Computed values

When B(O) in rhombohedral LiNbO3 (R3c, no. 161) is calculated with r2SCAN with HSE06 band edges (remark: a lower state may be missing; the host's gap is unsure), the transition level above valence band (+3/+1) is 4.25 eV, the transition level below conduction band (+3/+1) is 0.78 eV, the transition level above valence band (+1/-1) is 4.25 eV and the transition level below conduction band (+1/-1) is 0.78 eV.
When N(O) in Al2MgO4 spinel (Fd-3m, no. 227) is calculated with r2SCAN with HSE06 band edges (remark: the host's gap may be too narrow; this method missed its lab check), the transition level above valence band (+2/+1) is 1.11 eV, the transition level below conduction band (+2/+1) is 6.07 eV, the transition level above valence band (+1/0) is 1.64 eV, the transition level below conduction band (+1/0) is 5.54 eV, the transition level above valence band (0/-1) is 2.90 eV and the transition level below conduction band (0/-1) is 4.29 eV.
When Li(Sn) in rutile O2Sn is calculated with r2SCAN with HSE06 band edges (remark: an unsure finite-size correction; the host's gap may be too narrow; the carriers probably lie mostly on the host's atoms), the transition level above valence band (-2/-3) is 2.14 eV and the transition level below conduction band (-2/-3) is 0.71 eV.
When Zn(i) in cubic CaF2 is calculated with r2SCAN with HSE06 band edges (remark: a lower state may be missing; the host's gap may be too narrow), the transition level above valence band (+2/0) is 5.96 eV, the transition level below conduction band (+2/0) is 3.48 eV, the transition level above valence band (0/-2) is 8.67 eV and the transition level below conduction band (0/-2) is 0.78 eV.
We ran HSE06 + a hydrogenic model with r2SCAN's band mass on Si(Al) in zinc-blende AlAs (remark: this method missed its lab check) and found that its transition level above valence band (+1/0) is 2.05 eV and its transition level below conduction band (+1/0) is 0.04 eV. Measurements on AlAs (F-43m) find a defect level below the conduction band of 0.07 eV (for Si, donor) and a defect level below the conduction band of 0.07 eV (for Si, donor, approximate value, photoluminescence and cathodoluminescence).
We ran r2SCAN on N on O's site in amorphous In-Ga-Zn oxide (In:Ga:Zn = 2:1:2) (mean over sites) (remark: a learned potential made the glass; not checked against measurements, and a related check on crystals missed) and found that its transition level above valence band (+1/-1) is 0.74 eV.
We ran dielectric-dependent range-separated hybrid r2SCAN on In-doped puckered GeS monolayer, In on the Ge sublattice, free-standing (remark: such values missed their lab check) and found that its transition level above valence band (+1/0) is 0.95 eV, its transition level below conduction band (+1/0) is 2.51 eV, its transition level relative to the vacuum level (+1/0) is -5.19 eV, its transition level above valence band (0/-1) is 1.71 eV, its transition level below conduction band (0/-1) is 1.75 eV and its transition level relative to the vacuum level (0/-1) is -4.43 eV.
When Ti(Si) in c-Si (net spin 0 μB at charge 0 and 1 μB at charge -1) is calculated with DD-r2SCAN, the transition level above valence band (0/-1) is 0.98 eV and the transition level below conduction band (0/-1) is 0.17 eV. When Si (Fd-3m) is measured, the defect level above the valence band is 0.26 eV (for Ti, acceptor) and the defect level below the conduction band is 0.09 eV (single crystal, for Ti, acceptor, -/0, DLTS).
We ran r2SCAN with HSE06 band edges on Sb(Hf) in HfO4Zr (P21, no. 4) (an ordered alloy) (remark: the host's gap may be too narrow; this method missed its lab check) and found that its transition level above valence band (+1/-1) is 3.19 eV and its transition level below conduction band (+1/-1) is 2.51 eV.
When Mo(Si) in GeSi3 (P-4m2, no. 115) (an ordered alloy, on the 1c site with 4 Si neighbours at a mean 2.36 Å) is calculated with r2SCAN with HSE06 band edges (remark: less sure for a partly filled d or f shell; a charge may not be stable; this method missed its lab check), the transition level above valence band (0/-1) is 0.85 eV and the transition level below conduction band (0/-1) is 0.07 eV.
When vanadium on W's site beside O on Se's site in free-standing monolayer 2H-WSe2 is calculated with dielectric-dependent range-separated hybrid r2SCAN (remark: such values missed their lab check), the transition level above valence band (0/-1) is 0.99 eV, the transition level below conduction band (0/-1) is 1.59 eV and the transition level relative to the vacuum level (0/-1) is -4.78 eV.
When an adatom of Pd on free-standing monolayer PdS2 (pentagonal) is calculated with dielectric-dependent range-separated hybrid r2SCAN (remark: such values missed their lab check), the transition level above valence band (+1/0) is 0.48 eV, the transition level below conduction band (+1/0) is 2.28 eV, the transition level relative to the vacuum level (+1/0) is -6.05 eV, the transition level above valence band (0/-1) is 2.40 eV, the transition level below conduction band (0/-1) is 0.36 eV and the transition level relative to the vacuum level (0/-1) is -4.13 eV.
We ran HSE06 on free-standing 2H-MoS2 monolayer containing Zr_Mo beside V_S (remark: such values missed their lab check) and found that its transition level above valence band (+1/0) is -0.07 eV, its transition level below conduction band (+1/0) is 2.29 eV, its transition level relative to the vacuum level (+1/0) is -6.45 eV, its transition level above valence band (0/-1) is 0.91 eV, its transition level below conduction band (0/-1) is 1.31 eV and its transition level relative to the vacuum level (0/-1) is -5.47 eV.
We ran HSE06 on Au(i) in B1 MgO (remark: a lower state may be missing; spin-orbit coupling matters here, and is left out; less sure for a partly filled d or f shell; a charge may not be stable; the host's gap may be too narrow; this method missed its lab check) and found that its transition level above valence band (+3/+2) is 0.92 eV, its transition level below conduction band (+3/+2) is 5.62 eV, its transition level above valence band (+2/+1) is 0.94 eV, its transition level below conduction band (+2/+1) is 5.60 eV, its transition level above valence band (+1/0) is 5.22 eV and its transition level below conduction band (+1/0) is 1.32 eV.
When Cr(Al) in Al3N4Y (Cm, no. 8) (an ordered alloy, on the 2a site with 4 N neighbours at a mean 1.95 Å) is calculated with r2SCAN with HSE06 band edges (remark: less sure for a partly filled d or f shell; the host's gap may be too narrow; this method missed its lab check), the transition level above valence band (+2/+1) is 0.73 eV, the transition level below conduction band (+2/+1) is 2.98 eV, the transition level above valence band (+1/0) is 2.10 eV, the transition level below conduction band (+1/0) is 1.61 eV, the transition level above valence band (0/-1) is 3.04 eV and the transition level below conduction band (0/-1) is 0.67 eV.
When interstitial O in ScAl7N8 (Cm) (an ordered alloy) is calculated with DD-RSH-CAM (remark: a lower state may be missing; this method missed its lab check), the transition level above valence band (+1/0) is 1.78 eV, the transition level below conduction band (+1/0) is 4.23 eV, the transition level above valence band (0/-2) is 3.79 eV and the transition level below conduction band (0/-2) is 2.22 eV.
We ran HSE06 on the H(i)–v(Zn) complex in wurtzite OZn (in its lowest form at each charge) (remark: not checked against measurements) and found that its transition level above valence band (0/-1) is 0.70 eV, its pressure coefficient of the transition level's height above the valence band (0/-1) is -14 meV/GPa and its pressure coefficient of the transition level's depth below the conduction band (0/-1) is 31 meV/GPa.
When Ru(i) in monoclinic O2Zr is calculated with G₀W₀@r2SCAN + r2SCAN relaxation energies (remark: a lower state may be missing; less sure for a partly filled d or f shell; an unsure finite-size correction; the host's gap may be too narrow; not converged with the cell's size; not checked against measurements), the transition level above valence band (+3/+2) is 1.93 eV.
We ran DD-RSH-CAM + a hydrogenic model with r2SCAN's band mass on C(Sb) in InSb-I (remark: an unsure finite-size correction; spin-orbit coupling matters here, and is left out; this method missed its lab check) and found that its transition level above valence band (0/-1) is 0.02 eV and its transition level below conduction band (0/-1) is 0.42 eV.
We ran r2SCAN+rVV10 on interstitial Cr inside the layer in free-standing monolayer 2H-MoSe2 (remark: the same atoms are lower as another defect; such values missed their lab check) and found that its transition level above valence band (0/-1) is 1.48 eV, its transition level below conduction band (0/-1) is 0.09 eV and its transition level relative to the vacuum level (0/-1) is -4.10 eV.
When an adatom of H on the Se face on free-standing monolayer WSSe (Janus 2H) is calculated with HSE06 (remark: the same atoms are lower as another defect; such values missed their lab check), the transition level above valence band (+1/0) is 0.89 eV, the transition level below conduction band (+1/0) is 1.35 eV, the transition level relative to the vacuum level (+1/0) is -4.93 eV, the transition level above valence band (0/-1) is 1.79 eV, the transition level below conduction band (0/-1) is 0.45 eV and the transition level relative to the vacuum level (0/-1) is -4.03 eV.
We ran HSE06 on Li(Al) in α-Al2O3 (R-3c, no. 167) (in its lowest form at each charge) (remark: not checked against measurements) and found that its transition level above valence band (0/-1) is 1.19 eV, its pressure coefficient of the transition level's height above the valence band (0/-1) is 1 meV/GPa and its pressure coefficient of the transition level's depth below the conduction band (0/-1) is 50 meV/GPa.
When Co_ad on free-standing ML h-BN is calculated with rev-vdW-DF2 (remark: such values missed their lab check), the transition level above valence band (+1/0) is 1.00 eV, the transition level relative to the vacuum level (+1/0) is -4.97 eV, the transition level above valence band (0/-1) is 3.85 eV and the transition level relative to the vacuum level (0/-1) is -2.12 eV.
We ran HSE06 on Ce(In) in GaInO4Zn (R3m, no. 160) (remark: less sure for a partly filled d or f shell; the host's gap may be too narrow; not checked against measurements) and found that its transition level above valence band (+1/0) is 2.70 eV and its transition level below conduction band (+1/0) is 0.34 eV.
When As on W's site in 2H-WS2 (P63/mmc) is calculated with HSE06 (remark: this method missed its lab check), the transition level above valence band (0/-1) is 0.34 eV and the transition level below conduction band (0/-1) is 1.25 eV.
We ran HSE06 on CO on Se's site in free-standing monolayer InSe (remark: the same atoms are lower as another defect; such values missed their lab check) and found that its transition level above valence band (-1/-2) is 2.64 eV, its transition level below conduction band (-1/-2) is -0.37 eV and its transition level relative to the vacuum level (-1/-2) is -3.80 eV.
We ran HSE06 on Si(O) in alpha-Ga2O3 (remark: an unsure finite-size correction; the host's gap may be too narrow) and found that its transition level above valence band (+6/+4) is 2.60 eV and its transition level below conduction band (+6/+4) is 2.04 eV.
When Cr(Ge) in alpha-Ge (in its lowest form at each charge) is calculated with HSE06 (remark: a doubtful electronic state; one charge would lose its carrier to a band), the transition level above valence band (-1/-2) is 0.75 eV, the pressure coefficient of the transition level's height above the valence band (-1/-2) is 25 meV/GPa and the pressure coefficient of the transition level's depth below the conduction band (-1/-2) is 26 meV/GPa. Experiment gives Ge (Fd-3m) a defect level above the valence band of 0.12 eV (for Cr, acceptor, second ionization level (E2)).
We ran HSE06 on W(Al) in Al7InN8 (Cm, no. 8) (an ordered alloy, on the 4b site with 4 N neighbours at a mean 1.90 Å) (remark: spin-orbit coupling matters here, and is left out; less sure for a partly filled d or f shell; the host's gap may be too narrow) and found that its transition level above valence band (0/-1) is 4.39 eV and its transition level below conduction band (0/-1) is 0.16 eV.
We ran DD-RSH-CAM on O(As) in AlAs4In3 (P-43m, no. 215) (an ordered alloy) (remark: spin-orbit coupling matters here, and is left out; this method missed its lab check) and found that its transition level above valence band (+1/-1) is 0.77 eV and its transition level below conduction band (+1/-1) is 0.39 eV.
We ran dielectric-dependent range-separated hybrid r2SCAN on Se-site vacancy in a freestanding monolayer of the 1T polytype of SnSe2 (remark: such values missed their lab check) and found that its transition level above valence band (+2/+1) is 0.94 eV, its transition level below conduction band (+2/+1) is 1.42 eV, its transition level relative to the vacuum level (+2/+1) is -6.11 eV, its transition level above valence band (+1/0) is 1.28 eV, its transition level below conduction band (+1/0) is 1.08 eV and its transition level relative to the vacuum level (+1/0) is -5.77 eV.
When B(Si) in 4H-CSi (on the hexagonal site of Si, net spin 1 μB at charge 0 and 0 μB at charge -1) is calculated with HSE06, the transition level above valence band (0/-1) is 0.30 eV and the transition level below conduction band (0/-1) is 2.84 eV. When CSi (4H, P63mc) is measured, the defect level above the valence band is 647 meV (for B, acceptor, hexagonal site, photoluminescence) and the defect level above the valence band is 285 meV (for B, shallow acceptor).